scalar-relativistic r2SCAN gives an isolated neutral Mn–Sb atom pair (spin treatment: unrestricted, state: lowest found) an excess of α over β electrons at an interatomic distance of 1.6 Å of 6.
scalar-relativistic r2SCAN gives an isolated neutral Xe–Pb atom pair (spin treatment: unrestricted, state: lowest found) (remark: spin-contaminated, so the true ground state's may differ) an excess of α over β electrons at an interatomic distance of 0.6 Å of 0.00.
scalar-relativistic r2SCAN predicts that an isolated neutral V–Ba atom pair (spin treatment: unrestricted, state: lowest found) (remark: spin-contaminated, so the true ground state's may differ) has an excess of α over β electrons at an interatomic distance of 2.2 Å of 5 and an excess of α over β electrons at an interatomic distance of 2.4 Å of 5.
scalar-relativistic r2SCAN predicts that an isolated neutral S–Se atom pair (spin treatment: unrestricted, state: lowest found) has an excess of α over β electrons at an interatomic distance of 0.5 Å of 4, an excess of α over β electrons at an interatomic distance of 0.6 Å of 2, an excess of α over β electrons at an interatomic distance of 0.7 Å of 2, an excess of α over β electrons at an interatomic distance of 0.8 Å of 2, an excess of α over β electrons at an interatomic distance of 0.9 Å of 2 and an excess of α over β electrons at an interatomic distance of 1 Å of 2.
scalar-relativistic Hartree-Fock gives an isolated neutral Be–Mn atom pair (spin treatment: unrestricted, state: lowest found) (remark: unlike r2SCAN's) an excess of α over β electrons at an interatomic distance of 0.5 Å of 3, an excess of α over β electrons at an interatomic distance of 0.6 Å of 3, an excess of α over β electrons at an interatomic distance of 0.7 Å of 3, an excess of α over β electrons at an interatomic distance of 0.8 Å of 3, an excess of α over β electrons at an interatomic distance of 2 Å of 7 and an excess of α over β electrons at an interatomic distance of 2.2 Å of 7.
scalar-relativistic r2SCAN gives an isolated pair of neutral Ne and In atoms (lowest electronic state found, spin-unrestricted) an excess of α over β electrons at an interatomic distance of 3 Å of 1.
scalar-relativistic PBE0 predicts that an isolated neutral Ca–Ta atom pair (spin treatment: unrestricted, state: lowest found) (remark: unlike r2SCAN's) has an excess of α over β electrons at an interatomic distance of 1.8 Å of 1.
scalar-relativistic Hartree-Fock gives an isolated pair of neutral As and Tc atoms (lowest electronic state found, spin-unrestricted) (remark: unlike r2SCAN's) an excess of α over β electrons at an interatomic distance of 1.5 Å of 4, an excess of α over β electrons at an interatomic distance of 1.6 Å of 4 and an excess of α over β electrons at an interatomic distance of 1.8 Å of 4.
scalar-relativistic r2SCAN predicts that an isolated pair of neutral B atoms (lowest electronic state found, spin-unrestricted) has an excess of α over β electrons at an interatomic distance of 0.25 Å of 0.00, an excess of α over β electrons at an interatomic distance of 0.3 Å of 0.00, an excess of α over β electrons at an interatomic distance of 0.35 Å of 0.00, an excess of α over β electrons at an interatomic distance of 0.4 Å of 0.00, an excess of α over β electrons at an interatomic distance of 0.45 Å of 0.00 and an excess of α over β electrons at an interatomic distance of 0.5 Å of 0.00.
scalar-relativistic r2SCAN predicts that an isolated neutral Mo–Re atom pair (spin treatment: unrestricted, state: lowest found) (remark: spin-contaminated, so the true ground state's may differ) has an excess of α over β electrons at an interatomic distance of 0.4 Å of 1, an excess of α over β electrons at an interatomic distance of 0.9 Å of 1 and an excess of α over β electrons at an interatomic distance of 2 Å of 1.
scalar-relativistic r2SCAN predicts that an isolated neutral Ar–Ru atom pair (spin treatment: unrestricted, state: lowest found) has an excess of α over β electrons at an interatomic distance of 0.7 Å of 0.00, an excess of α over β electrons at an interatomic distance of 0.8 Å of 0.00, an excess of α over β electrons at an interatomic distance of 0.9 Å of 0.00, an excess of α over β electrons at an interatomic distance of 1 Å of 2, an excess of α over β electrons at an interatomic distance of 1.1 Å of 2 and an excess of α over β electrons at an interatomic distance of 1.2 Å of 2.
scalar-relativistic ωB97M-V predicts that an isolated neutral Rb–I atom pair (spin treatment: unrestricted, state: lowest found) (remark: unlike r2SCAN's) has an excess of α over β electrons at an interatomic distance of 0.5 Å of 4 and an excess of α over β electrons at an interatomic distance of 1.4 Å of 0.00.